TlPb₃Cu₂GaGeO₈ (space group P1̄, #2), temperature: 300
functional: Boltzmann equation in PET-MAD, on a structure that the potential relaxed and DFT didn't
isotropic average of the lattice thermal conductivity κl at 300 K from MLP-based BTE calculations: 0.49 W m⁻¹ K⁻¹
lattice contribution to the thermal conductivity at 300 K, maximum over all directions (Boltzmann transport, machine-learnt potential): 0.61 W m⁻¹ K⁻¹
lowest directional lattice thermal conductivity at 300 K from the Boltzmann transport equation with a machine-learning interatomic potential: 0.35 W m⁻¹ K⁻¹
κph anisotropy ratio (max/min, 300 K, MLFF + BTE): 1.71
isotropic average of κl at 300 K in the absence of isotopic disorder (MLFF-based Boltzmann transport calculation): 0.49 W m⁻¹ K⁻¹
mean frequency-normalised phonon linewidth at 300 K from MLIP-based Boltzmann transport: 5.52 %

NaAlSn₂Sb₄ (space group I4̄, #82), temperature: 300
functional: Boltzmann equation in PET-MAD, on a structure that the potential relaxed and DFT didn't
isotropic average of the lattice thermal conductivity κl at 300 K from MLP-based BTE calculations: 1.79 W m⁻¹ K⁻¹
lattice contribution to the thermal conductivity at 300 K, maximum over all directions (Boltzmann transport, machine-learnt potential): 1.82 W m⁻¹ K⁻¹
lowest directional lattice thermal conductivity at 300 K from the Boltzmann transport equation with a machine-learning interatomic potential: 1.74 W m⁻¹ K⁻¹
κph anisotropy ratio (max/min, 300 K, MLFF + BTE): 1.04
isotropic average of κl at 300 K in the absence of isotopic disorder (MLFF-based Boltzmann transport calculation): 1.80 W m⁻¹ K⁻¹
mean frequency-normalised phonon linewidth at 300 K from MLIP-based Boltzmann transport: 2.04 %

YBO₃ (space group Cmcm, #63), temperature: 300
functional: Boltzmann equation in PET-MAD, on a structure that the potential relaxed and DFT didn't
isotropic average of the lattice thermal conductivity κl at 300 K from MLP-based BTE calculations: 6.56 W m⁻¹ K⁻¹
lattice contribution to the thermal conductivity at 300 K, maximum over all directions (Boltzmann transport, machine-learnt potential): 7.38 W m⁻¹ K⁻¹
lowest directional lattice thermal conductivity at 300 K from the Boltzmann transport equation with a machine-learning interatomic potential: 5.79 W m⁻¹ K⁻¹
κph anisotropy ratio (max/min, 300 K, MLFF + BTE): 1.27
isotropic average of κl at 300 K in the absence of isotopic disorder (MLFF-based Boltzmann transport calculation): 6.58 W m⁻¹ K⁻¹
mean frequency-normalised phonon linewidth at 300 K from MLIP-based Boltzmann transport: 1.70 %

Mg₂Sn₃S₈ (space group C2/m, #12), temperature: 300
functional: Boltzmann equation in PET-MAD, on a structure that the potential relaxed and DFT didn't
isotropic average of the lattice thermal conductivity κl at 300 K from MLP-based BTE calculations: 2.81 W m⁻¹ K⁻¹
lattice contribution to the thermal conductivity at 300 K, maximum over all directions (Boltzmann transport, machine-learnt potential): 4.19 W m⁻¹ K⁻¹
lowest directional lattice thermal conductivity at 300 K from the Boltzmann transport equation with a machine-learning interatomic potential: 0.99 W m⁻¹ K⁻¹
κph anisotropy ratio (max/min, 300 K, MLFF + BTE): 4.25
isotropic average of κl at 300 K in the absence of isotopic disorder (MLFF-based Boltzmann transport calculation): 2.83 W m⁻¹ K⁻¹
mean frequency-normalised phonon linewidth at 300 K from MLIP-based Boltzmann transport: 3.80 %

CuPd₃O₄ (space group Pnnm, #58), temperature: 300
functional: Boltzmann equation in PET-MAD, on a structure that the potential relaxed and DFT didn't
isotropic average of the lattice thermal conductivity κl at 300 K from MLP-based BTE calculations: 35.72 W m⁻¹ K⁻¹
lattice contribution to the thermal conductivity at 300 K, maximum over all directions (Boltzmann transport, machine-learnt potential): 39.41 W m⁻¹ K⁻¹
lowest directional lattice thermal conductivity at 300 K from the Boltzmann transport equation with a machine-learning interatomic potential: 32.59 W m⁻¹ K⁻¹
κph anisotropy ratio (max/min, 300 K, MLFF + BTE): 1.21
isotropic average of κl at 300 K in the absence of isotopic disorder (MLFF-based Boltzmann transport calculation): 37.94 W m⁻¹ K⁻¹
mean frequency-normalised phonon linewidth at 300 K from MLIP-based Boltzmann transport: 0.64 %

LaYB₂O₆ (space group P2₁/c, #14), temperature: 300
functional: Boltzmann equation in PET-MAD, on a structure that the potential relaxed and DFT didn't
isotropic average of the lattice thermal conductivity κl at 300 K from MLP-based BTE calculations: 1.21 W m⁻¹ K⁻¹
lattice contribution to the thermal conductivity at 300 K, maximum over all directions (Boltzmann transport, machine-learnt potential): 1.28 W m⁻¹ K⁻¹
lowest directional lattice thermal conductivity at 300 K from the Boltzmann transport equation with a machine-learning interatomic potential: 1.09 W m⁻¹ K⁻¹
κph anisotropy ratio (max/min, 300 K, MLFF + BTE): 1.18
isotropic average of κl at 300 K in the absence of isotopic disorder (MLFF-based Boltzmann transport calculation): 1.32 W m⁻¹ K⁻¹
mean frequency-normalised phonon linewidth at 300 K from MLIP-based Boltzmann transport: 4.48 %

LiRhO₂ (space group R3̄m, #166), temperature: 300
functional: Boltzmann equation in PET-MAD, on a structure that the potential relaxed and DFT didn't
isotropic average of the lattice thermal conductivity κl at 300 K from MLP-based BTE calculations: 6.14 W m⁻¹ K⁻¹
lattice contribution to the thermal conductivity at 300 K, maximum over all directions (Boltzmann transport, machine-learnt potential): 7.73 W m⁻¹ K⁻¹
lowest directional lattice thermal conductivity at 300 K from the Boltzmann transport equation with a machine-learning interatomic potential: 2.97 W m⁻¹ K⁻¹
κph anisotropy ratio (max/min, 300 K, MLFF + BTE): 2.60
isotropic average of κl at 300 K in the absence of isotopic disorder (MLFF-based Boltzmann transport calculation): 6.16 W m⁻¹ K⁻¹
mean frequency-normalised phonon linewidth at 300 K from MLIP-based Boltzmann transport: 6.63 %

NbPO₅ (space group Cc, #9), temperature: 300
functional: Boltzmann equation in PET-MAD, on a structure that the potential relaxed and DFT didn't
isotropic average of the lattice thermal conductivity κl at 300 K from MLP-based BTE calculations: 3.36 W m⁻¹ K⁻¹
lattice contribution to the thermal conductivity at 300 K, maximum over all directions (Boltzmann transport, machine-learnt potential): 4.63 W m⁻¹ K⁻¹
lowest directional lattice thermal conductivity at 300 K from the Boltzmann transport equation with a machine-learning interatomic potential: 1.62 W m⁻¹ K⁻¹
κph anisotropy ratio (max/min, 300 K, MLFF + BTE): 2.85
isotropic average of κl at 300 K in the absence of isotopic disorder (MLFF-based Boltzmann transport calculation): 3.36 W m⁻¹ K⁻¹
mean frequency-normalised phonon linewidth at 300 K from MLIP-based Boltzmann transport: 2.90 %

Y₂Mo₃O₁₂ (space group P2₁/c, #14), temperature: 300
functional: Boltzmann equation in PET-MAD, on a structure that the potential relaxed and DFT didn't
isotropic average of the lattice thermal conductivity κl at 300 K from MLP-based BTE calculations: 1.76 W m⁻¹ K⁻¹
lattice contribution to the thermal conductivity at 300 K, maximum over all directions (Boltzmann transport, machine-learnt potential): 2.13 W m⁻¹ K⁻¹
lowest directional lattice thermal conductivity at 300 K from the Boltzmann transport equation with a machine-learning interatomic potential: 1.39 W m⁻¹ K⁻¹
κph anisotropy ratio (max/min, 300 K, MLFF + BTE): 1.53
isotropic average of κl at 300 K in the absence of isotopic disorder (MLFF-based Boltzmann transport calculation): 1.77 W m⁻¹ K⁻¹
mean frequency-normalised phonon linewidth at 300 K from MLIP-based Boltzmann transport: 2.50 %

Zn₂Mo₃O₈ (space group P6₃mc, #186), temperature: 300
functional: Boltzmann equation in PET-MAD, on a structure that the potential relaxed and DFT didn't
isotropic average of the lattice thermal conductivity κl at 300 K from MLP-based BTE calculations: 9.31 W m⁻¹ K⁻¹
lattice contribution to the thermal conductivity at 300 K, maximum over all directions (Boltzmann transport, machine-learnt potential): 10.86 W m⁻¹ K⁻¹
lowest directional lattice thermal conductivity at 300 K from the Boltzmann transport equation with a machine-learning interatomic potential: 6.23 W m⁻¹ K⁻¹
κph anisotropy ratio (max/min, 300 K, MLFF + BTE): 1.74
isotropic average of κl at 300 K in the absence of isotopic disorder (MLFF-based Boltzmann transport calculation): 9.57 W m⁻¹ K⁻¹
mean frequency-normalised phonon linewidth at 300 K from MLIP-based Boltzmann transport: 1.41 %

Pt2TiO6 (space group P42/mnm), temperature: 300, grain: 50
functional: Boltzmann equation in PET-MAD, on a structure that the potential relaxed and DFT didn't
isotropic average of the lattice thermal conductivity κl at 300 K from MLP-based BTE calculations: 29.47 W m⁻¹ K⁻¹
lattice contribution to the thermal conductivity at 300 K, maximum over all directions (Boltzmann transport, machine-learnt potential): 34.06 W m⁻¹ K⁻¹
lowest directional lattice thermal conductivity at 300 K from the Boltzmann transport equation with a machine-learning interatomic potential: 27.18 W m⁻¹ K⁻¹
κph anisotropy ratio (max/min, 300 K, MLFF + BTE): 1.25
isotropic average of κl at 300 K in the absence of isotopic disorder (MLFF-based Boltzmann transport calculation): 29.74 W m⁻¹ K⁻¹
mean frequency-normalised phonon linewidth at 300 K from MLIP-based Boltzmann transport: 0.77 %

Al2SbTe (space group P-3m1), temperature: 300
functional: Boltzmann equation in PET-MAD, on a structure that the potential relaxed and DFT didn't
isotropic average of the lattice thermal conductivity κl at 300 K from MLP-based BTE calculations: 16.54 W m⁻¹ K⁻¹
lattice contribution to the thermal conductivity at 300 K, maximum over all directions (Boltzmann transport, machine-learnt potential): 24.31 W m⁻¹ K⁻¹
lowest directional lattice thermal conductivity at 300 K from the Boltzmann transport equation with a machine-learning interatomic potential: 0.99 W m⁻¹ K⁻¹
κph anisotropy ratio (max/min, 300 K, MLFF + BTE): 24.56
isotropic average of κl at 300 K in the absence of isotopic disorder (MLFF-based Boltzmann transport calculation): 17.61 W m⁻¹ K⁻¹
mean frequency-normalised phonon linewidth at 300 K from MLIP-based Boltzmann transport: 0.50 %